Calculated properties

ωB97M-V//ωB97X-D3(BJ) gives the gas-phase reaction e + MnBr(CO)₃ → CO⁺ + MnBr(CO)₂ + 2e (remark: not checked against measurements) a thermochemical threshold energy at 0 K of 14.77 eV.

HSE06 hybrid DFT gives an interstitial Cu atom in diamond (carbon) (in the most stable geometry along its diffusion pathway) (remark: a rival form or path lies close; the same calculation in r2SCAN missed its lab check) a lowest principal value of the elastic dipole (positive if it expands the crystal) (charge 0) of 21.6 eV, a middle principal value of the elastic dipole (positive if it expands the crystal) (charge 0) of 27.0 eV and a highest principal value of the elastic dipole (positive if it expands the crystal) (charge 0) of 95.5 eV.

r²SCAN+rVV10 gives a rearranged form of α-cristobalite SiO2(101) with NH2, after replacing 4.9 NH2 per nm² by Cl (1.63 nm² cell) (remark: the surface is metastable, as it has a lower form) a number of broken back bonds in the cell of 0.0.

r²SCAN+rVV10 predicts that the reaction Si-O + H2O → Si-OH + H-O of one molecule with one Si-O bond in BSG oxide with a 4:15 B-to-Si atomic ratio (simulation cell Si₃₀B₈O₇₂) (with the unreacted molecule near a typical 1.62 Å bond between the Si to be attacked (4 O neighbors) and the leaving O (2 Si neighbors, bond angle 136°)) (remark: the glass is a bond-switching model) has a distance from the attacked Si to the leaving O of 1.61 Å, a distance from the attacked Si to the molecule's O of 2.77 Å, a distance from the molecule's O to the transferred H of 0.97 Å and a distance from the leaving O to the transferred H of 3.14 Å.

r²SCAN+rVV10 predicts that the reaction GaCl3(NH3)2* + 3 H* (on O) → Ga vacancy holding 3 H + GaCl3(NH3)2(g) at a top Ga atom (originally bonded to 3 O) on pristine β-Ga₂O₃(010) (lateral cell area of 1.37 nm²) (remark: not checked against measurements; a state may be metastable; the surface is metastable, as it has a lower form) has a desorption energy of the etch product of 3.46 eV.

scalar-relativistic Hartree-Fock predicts that the helium–lithium neutral-atom pair in isolation (pair energy minus the sum of the isolated-atom energies, lowest state found) (remark: not checked against measurements) has an interaction energy (0.05 Å apart) of 1367.8 eV, an interaction energy (0.07 Å apart) of 891.9 eV, an interaction energy (0.1 Å apart) of 549.2 eV, an interaction energy (0.125 Å apart) of 398.5 eV, an interaction energy (0.15 Å apart) of 304.0 eV and an interaction energy (0.2 Å apart) of 196.2 eV.

LAK on r²SCAN geometries predicts that an O atom (bonded to 1 Ga and 3 Zn; 2.73 Å from the defect) at interstitial H (charge -1; as H on metal; nearest metals Zn at 1.5 Å, In at 2.0 Å, In at 3.3 Å, Zn at 3.6 Å and In at 3.7 Å) in non-crystalline In–Ga–Zn oxide with [In]:[Ga]:[Zn] = 1:1:2 (remark: such values missed their lab check; a learned potential made the glass; usually not the lowest form at this charge; includes a lasting rearrangement of the glass) has a quadrupole coupling C_Q of ¹⁷O of 3.16 MHz.

r²SCAN on HSE06 geometries gives Ga-site Sb in hexagonal gallium nitride (charge +1, spin 1/2, about C3v symmetry, nucleus: Ga with 4 N at 1.93 to 1.97 Å, 5.16 Å from the atom with the most spin, mean of 3 alike) (remark: the isotropic part lacks core polarization; in a test radical the isotropic part was over 25% off the all-electron value) an isotropic ⁶⁹Ga hyperfine coupling a of 6.87 MHz and an axial ⁶⁹Ga hyperfine coupling b (A∥ = a + 2b) of 2.31 MHz.

r2SCAN meta-GGA predicts that Ca-doped wurtzite ZnO with Ca on 8.33% of cation sites (fully relaxed, single Zn₄₄Ca₄O₄₈ SQS, single domain) (remark: not checked against measurements) has an elastic constant C11 of 197 GPa, an elastic constant C12 of 124 GPa, an elastic constant C13 of 110 GPa, an elastic constant C33 of 185 GPa and an elastic constant C44 of 37 GPa.

r2SCAN meta-GGA predicts that the complex of two manganese atoms replacing two aluminum atoms in aluminum (Fm3̄m, #225) (108-site supercell, 2.86 Å apart, on lattice sites 2.82 Å apart, sharing 4 host neighbours, parallel moments) (remark: not checked against measurements) has an energy of another magnetic state above this one (with antiparallel moments) of 0.028 eV.

HSE06-D3(BJ)//r²SCAN+rVV10 with a ωB97M-V cluster correction gives the etch step (*Ge)(*GeH)(*Si)Si(OH) + HF(g) → (*Ge)(*GeH)SiF(OH) + *SiH (HF breaking the Si-Si back bond) on dimer-reconstructed (100) face of Si₀.₅Ge₀.₅ with OH bound to each dimer's silicon atom and H to its germanium partner, alternating sides along the row (Si site with initial bond lengths Si–O 1.66 Å, Si–Si 2.36 Å, Si–Ge 2.40 and 2.47 Å, cleavage of the 2.36 Å bond, 1.22 nm² surface cell) (remark: not checked against measurements; one random arrangement of the alloy) an adsorption energy before reaction (negative if bound) of -0.68 eV and a reaction energy (from the separated reactants to the product) of -1.07 eV.

DFT (PBEsol) predicts that L10 TiGa (P4/mmm) (r2SCAN structure) has a ballistic conductance per area (across the (001) plane) of 0.639 ×10¹⁵ S/m², a ballistic conductance per area (across the (100) plane) of 0.797 ×10¹⁵ S/m², a ballistic conductance per area (across the (110) plane) of 0.856 ×10¹⁵ S/m², a ballistic conductance per area (across the (101) plane) of 0.773 ×10¹⁵ S/m² and a ballistic conductance per area (across the (111) plane) of 0.835 ×10¹⁵ S/m².

scalar-relativistic PBE0 gives an isolated pair of neutral Be and Ga atoms (lowest electronic state found, relative to the separate atoms) (remark: not checked against measurements) an interaction energy (0.35 Å apart) of 709.0 eV, an interaction energy (0.4 Å apart) of 514.9 eV, an interaction energy (0.45 Å apart) of 382.6 eV, an interaction energy (0.5 Å apart) of 286.7 eV, an interaction energy (0.6 Å apart) of 162.8 eV and an interaction energy (0.7 Å apart) of 95.96 eV.

r²SCAN+rVV10 gives rock salt Al0.75Sc0.25N with La on 4.17% of the cation sites (stress-free, one quasi-random Al34Sc12La2N48 cell) an effective coordination number of N of 5.4 and a mean bond length of N of 2.087 Å.

r²SCAN+rVV10 gives a free-standing (011) film of 8 cation layers cut from monoclinic (P21/c) Hf0.5Zr0.5O2 (Hf and Zr in alternate planes, with 3 H2O taken up on each face per 38 Å² cell) (remark: not checked against measurements; sensitive to the arrangement of H) an effective coordination number in cation layer 1 (counted from the face with the higher vacuum level) of 6.6, an effective coordination number in cation layer 2 (counted from the face with the higher vacuum level) of 6.4, an effective coordination number in cation layer 3 (counted from the face with the higher vacuum level) of 6.6, an effective coordination number in cation layer 4 (counted from the face with the higher vacuum level) of 6.6, an effective coordination number in cation layer 5 (counted from the face with the higher vacuum level) of 6.6 and an effective coordination number in cation layer 6 (counted from the face with the higher vacuum level) of 6.6.

DFT-LDA gives B-doped wurtzite Al₀.₆₇Sc₀.₃₃N with B on 16.7% of cation sites ((0001)-oriented film at +2% biaxial strain, single Al₂₄Sc₁₆B₈N₄₈ special quasirandom structure) (remark: not checked against measurements) a lattice constant a of 3.263 Å and a lattice constant c of 4.656 Å.

r²SCAN+rVV10 gives a short-circuited Mo(110)/Hf₀.₅Zr₀.₅O₂(001)/Mo(110) capacitor with a polar Pca2_1 film (8 cation planes thick, ordered alloy, bcc Mo strained to fit the film, abrupt single-domain model, polarization counted from cubic fluorite, with W in place of all the outermost cations and 1 O added for each outermost cation at its top interface, polarized away from the top interface, at the interface that the polarization points away from) (remark: not checked against measurements; the film became distorted at an interface; the film reconstructed here) a distance from the film's outermost cations to the electrode's first plane of 2.65 Å, a buckling of the electrode's first plane of 0.34 Å, a Bader charge of the nearer half of the electrode of 6.63 e/nm², a mean Bader charge of the film's outermost O of -1.07 e and a greatest height of the film's O beyond its outermost cations of 1.26 Å.

HSE06 hybrid DFT gives a substitutional As impurity paired with a substitutional Pt impurity in diamond cubic silicon (q = -1, S = 1, approx. C3v) (remark: the ground state is unsure; sensitive to the k-mesh) a net spin on all the As atoms of 0.03 electrons, a net spin on all the Pt atoms of 0.49 electrons and a net spin on all the Si atoms of 1.48 electrons.

transition-state theory on rev-vdW-DF2//r²SCAN+rVV10 gives the reaction Hf(NMe2)4 → Hf(NMe2)3* + NMe2* (Hf(NMe2)4 = tetrakis(dimethylamido)hafnium) at a full inhibitor layer of HCOOH (bound by HCOOH → CHO2* + ½ H2; 6.7 per nm²) on clean copper (111) surface (supercell area 1.48 nm², p_gas = 10 Pa) (remark: not checked against measurements; a lower path may exist; the inhibitors move aside, over an unknown barrier; with estimated vibrations) a log10 of the rate constant of the reaction from the adsorbed state in s⁻¹ (250 °C) of 5.4.

r²SCAN ΔSCF on HSE06 geometries gives a Ga atom (bonded to 4 O at 1.84 to 1.91 Å; 3.1 Å into the amorphous In3GaZn2O8 from the interface) in a stack of non-crystalline Al₂O₃ layer over a non-crystalline In₃GaZn₂O₈ underlayer (remark: atoms' shifts narrowly missed their lab check; one small model of the interface) a core-level Ga 2p binding-energy shift (relative to the mean line inside the amorphous In3GaZn2O8) of -0.47 eV.

r2SCAN meta-GGA predicts that Ru at the Σ5 (001) twist grain boundary in fcc Rh (one solute atom per 0.72 nm²) (remark: this method missed its lab check) has a segregation energy from a substitutional site in bulk Rh (negative if bound) (most stable site) of -0.07 eV.

ωB97M-V//ωB97X-D3(BJ) gives the gas-phase dissociative ionization e⁻ + HfCpMe3 → HfMe3 + Cp⁺ + 2 e⁻ (remark: not checked against measurements) a thermochemical threshold energy at 0 K of 13.11 eV.

RPBE//rev-vdW-DF2 gives the reaction MoO(PhEt)* → Mo(PhEt)* + O* on Mo(110) (PhEt: ethylbenzene) (remark: the saddle has no imaginary mode on a rigid slab) an activation barrier from the adsorbed reactant of 0.60 eV.

r2SCAN meta-GGA gives the bound Ar–vacancy pair, with the vacancy on the N site, in titanium nitride (Fm3̄m, #225) (6 Ti and 12 N around the argon atom) a shortest Ar-Ti distance of 2.43 Å, a shortest Ar-N distance of 2.98 Å and a distance of Ar from the nearest ideal N site (a vacated one) of 0.00 Å.

dielectric-dependent r²SCAN hybrid on r²SCAN geometries gives the 90° Shockley partial dislocation in zinc sulfide (F4̄3m, #216) (slip vector 1/6⟨112⟩ on (111), dislocation line ∥ ⟨110⟩, minimum-energy core of those found, 18 Å between the two cores of the dipole) (remark: the same calculation in HSE06 missed its lab check) a highest filled level above the bulk valence band (over both cores, with a bulk gap of 3.95 eV) of 1.74 eV and a lowest empty level above the bulk valence band (over both cores, with a bulk gap of 3.95 eV) of 3.26 eV.

PBEsol at r²SCAN's lattice predicts that Hf-site Ca paired with O-site N in monoclinic hafnium oxide (P2₁/c, #14) (charge 0, at a 3-fold site of O, C1 symmetry, local vibrational mode: the only one, mainly a stretch of O-N) (remark: its lab check passed, but had no case like this) has a harmonic wavenumber of 1036 cm-1.

scalar-relativistic MP2 predicts that the arsenic–barium neutral-atom pair in isolation (energies in the center-of-mass system, collision at zero impact parameter, lowest state found) (remark: not checked against measurements) has a distance of closest approach (at 1 eV) of 2.151 Å, a distance of closest approach (at 3 eV) of 2.017 Å, a distance of closest approach (at 100 eV) of 1.203 Å and a distance of closest approach (at 300 eV) of 0.926 Å.

r²SCAN-D4//ωB97X-D3(BJ) predicts that the gas-phase dissociative electron attachment e⁻ + ZnCl(OEt) → ZnCl⁻ + OEt (remark: not checked against measurements; a structure keeps a stray imaginary mode) has a thermochemical threshold energy at 0 K of 1.27 eV.

HSE06 on r²SCAN+rVV10 geometries predicts that the 180° domain wall on (010) in polar orthorhombic (Pca21) ZrO₂ (with the tetragonal pattern reversed and the polar layers in register, which is locally Pbca) (remark: not checked against measurements) has a wall energy of -0.8 mJ/m² and a barrier for the whole wall to move one step (with oxygen crossing the cation plane) of 223.2 mJ/m².

B2GP-PLYP-D3(BJ)//ωB97X-D3(BJ) predicts that the capture of a free electron by vapor-phase SnH(NH₂) with dissociation to SnH⁻ + NH₂ (remark: not checked against measurements) has a thermochemical threshold energy at 0 K of 2.10 eV.

rev-vdW-DF2 gives SiCl₃N(CH₃)₂* → N(CH₃)₂* + SiCl₃* on Ni-terminated δ-Ni₂Si(100) (b < a < c) (remark: not checked against measurements) a reaction energy (each species adsorbed separately) of -0.48 eV.

HSE06 on r²SCAN geometries predicts that an O atom (bonded to 2 In and 1 Zn; to 3 In and 1 Zn without the defect; 3.99 Å from the defect) at an O vacancy holding one H (charge +1; as H on metal; the missing O was bonded to 4 In and 1 Zn; nearest metals Zn at 1.9 Å, In at 2.4 Å, In at 2.6 Å, In at 2.8 Å and In at 2.8 Å) in amorphous ternary oxide containing indium and zinc in a mole ratio of 5 to 1 (remark: such values missed their lab check; a learned potential made the glass) has a quadrupole coupling C_Q of ¹⁷O of 4.38 MHz.